Simulation summary

Compound	System	Method	Remark	Result
amorphous gallium-zinc oxide (5:1 Ga:Zn)	Ga atom (bonded to 5 O at 1.85 to 2.06 Å), defect-free quenched configuration #3	r²SCAN	such values missed their lab check; a learned potential made the glass; the sign means little, as η is near 1	C_Q (e²qQ/h) of ⁷¹Ga -13.4 MHz; electric-field-gradient (EFG) asymmetry η 0.90
amorphous In-Ga oxide (In:Ga = 1:2)	Ga atom (bonded to 4 O; 2.98 Å from the defect) at interstitial H (charge -1; as H on metal; nearest metals In at 1.8 Å, In at 2.0 Å, Ga at 2.7 Å, Ga at 2.9 Å and Ga at 3.0 Å)	HSE06 on r²SCAN geometries	such values missed their lab check; a learned potential made the glass; usually not the lowest form at this charge	C_Q (e²qQ/h) of ⁷¹Ga 10.1 MHz
amorphous gallium-zinc oxide (2:1 Ga:Zn)	Ga atom (bonded to 4 O at 1.82 to 1.88 Å) (the highest in coupling of 4 such), defect-free quenched configuration #3	r²SCAN	such values missed their lab check; a learned potential made the glass	C_Q (e²qQ/h) of ⁷¹Ga 18.8 MHz; electric-field-gradient (EFG) asymmetry η 0.71
amorphous In-Ga-Zn-O (In:Ga:Zn = 1:4:1)	Ga atom (bonded to 4 O; 3.45 Å from the defect) at interstitial H (charge -1; as a hydroxyl; nearest metals Ga at 2.4 Å, Ga at 2.5 Å, In at 2.5 Å, Ga at 3.3 Å and Ga at 3.5 Å)	r²SCAN	such values missed their lab check; a learned potential made the glass; the structure isn't a minimum in HSE06; metals trap two of the electrons, and in HSE06 such forms are almost never as stable as charge +1; includes a lasting rearrangement of the glass	C_Q (e²qQ/h) of ⁷¹Ga 7.0 MHz; electric-field-gradient (EFG) asymmetry η 0.77
amorphous indium-gallium oxide (1:5 In:Ga)	Ga atom (bonded to 4 O at 1.80 to 1.89 Å), defect-free quenched configuration #7	HSE06 on r²SCAN geometries	such values missed their lab check; a learned potential made the glass; the sign means little, as η is near 1	C_Q (e²qQ/h) of ⁷¹Ga 17.5 MHz
amorphous In-Ga-Zn-O (In:Ga:Zn = 1:3:6)	Ga atom (bonded to 4 O at 1.85 to 1.91 Å), defect-free quenched configuration #6	r²SCAN	such values missed their lab check; a learned potential made the glass	C_Q (e²qQ/h) of ⁷¹Ga 27.9 MHz; electric-field-gradient (EFG) asymmetry η 0.37
Ga2O3 (amorphous)	Ga atom (bonded to 4 O; 3.09 Å from the defect) at interstitial H (charge +1; as a hydroxyl; nearest metals Ga at 2.5 Å, Ga at 2.5 Å, Ga at 2.6 Å, Ga at 2.8 Å and Ga at 2.8 Å)	HSE06 on r²SCAN geometries	such values missed their lab check; a learned potential made the glass	C_Q (e²qQ/h) of ⁷¹Ga 6.7 MHz
amorphous indium-gallium oxide (2:1 In:Ga)	Ga atom (bonded to 5 O at 1.84 to 2.09 Å), defect-free quenched configuration #4	r²SCAN	such values missed their lab check; a learned potential made the glass	C_Q (e²qQ/h) of ⁷¹Ga 23.0 MHz; electric-field-gradient (EFG) asymmetry η 0.59
amorphous In-Ga-Zn oxide (In:Ga:Zn = 3:2:1)	Ga atom (bonded to 4 O; to 5 O without the defect; 2.07 Å from the defect) at an O vacancy (charge +2; the missing O was bonded to 1 In and 2 Ga; nearest metals Ga at 1.9 Å, Ga at 2.1 Å, In at 2.1 Å, In at 3.3 Å and Ga at 3.5 Å)	LAK on r²SCAN geometries	such values missed their lab check; a learned potential made the glass; includes a lasting rearrangement of the glass	C_Q (e²qQ/h) of ⁷¹Ga -17.5 MHz
amorphous In-Ga-Zn-O (In:Ga:Zn = 2:3:1)	Ga atom (with a share of the trapped electrons; neighbours O at 1.90, 1.93 and 1.95 Å; nearest metal In at 2.60 Å; 1.97 Å from the defect) at an O vacancy holding one H (charge -1; as H on metal; the missing O was bonded to 1 In, 2 Ga and 1 Zn; nearest metals In at 1.6 Å, Ga at 2.0 Å, Ga at 2.1 Å, Zn at 2.7 Å and Ga at 3.5 Å)	r²SCAN	such values missed their lab check; a learned potential made the glass; it may ionize in a larger cell; metals trap two of the electrons, and in HSE06 such forms are almost never as stable as charge +1	C_Q (e²qQ/h) of ⁷¹Ga -22.2 MHz; electric-field-gradient (EFG) asymmetry η 0.69
amorphous indium-gallium oxide (1:1 In:Ga)	Ga atom (bonded to 4 O; 2.56 Å from the defect) at interstitial H (charge -1; as a hydroxyl; nearest metals Ga at 2.3 Å, Ga at 2.6 Å, In at 2.6 Å, Ga at 2.7 Å and In at 2.7 Å)	r²SCAN	such values missed their lab check; a learned potential made the glass; metals trap two of the electrons, and in HSE06 such forms are almost never as stable as charge +1; includes a lasting rearrangement of the glass	C_Q (e²qQ/h) of ⁷¹Ga -15.1 MHz; electric-field-gradient (EFG) asymmetry η 0.55
InGaZnO4 (amorphous)	Ga atom (bonded to 4 O; 3.86 Å from the defect) at an O vacancy with one H 2.1 Å away (charge -1; as H on metal; the missing O was bonded to 1 Ga and 2 Zn; the metals nearest to the vacant site are Zn at 1.4 Å, Ga at 1.6 Å, Zn at 2.8 Å, Zn at 3.4 Å and Zn at 3.6 Å)	LAK on r²SCAN geometries	such values missed their lab check; a learned potential made the glass; metals trap two of the electrons, and in HSE06 such forms are almost never as stable as charge +1	C_Q (e²qQ/h) of ⁷¹Ga -16.2 MHz
amorphous gallium-zinc oxide (1:1 Ga:Zn)	Ga atom (bonded to 5 O; 3.98 Å from the defect) at an O vacancy (charge 0; the missing O was bonded to 1 Ga and 3 Zn; nearest metals Zn at 1.5 Å, Zn at 1.6 Å, Zn at 1.9 Å, Ga at 1.9 Å and Zn at 3.7 Å)	r²SCAN	such values missed their lab check; a learned potential made the glass	C_Q (e²qQ/h) of ⁷¹Ga 18.4 MHz; electric-field-gradient (EFG) asymmetry η 0.74
amorphous In-Ga-Zn-O (In:Ga:Zn = 1:3:2)	Ga atom (bonded to 5 O; 3.63 Å from the defect) at an O vacancy with one H 2.1 Å away (charge -1; as H on metal; the missing O was bonded to 1 In, 1 Ga and 1 Zn; the metals nearest to the vacant site are Zn at 1.5 Å, Ga at 1.6 Å, In at 2.4 Å, Ga at 3.1 Å and Zn at 3.3 Å)	r²SCAN	such values missed their lab check; a learned potential made the glass; the structure isn't a minimum in HSE06; metals trap two of the electrons, and in HSE06 such forms are almost never as stable as charge +1	C_Q (e²qQ/h) of ⁷¹Ga -23.3 MHz; electric-field-gradient (EFG) asymmetry η 0.60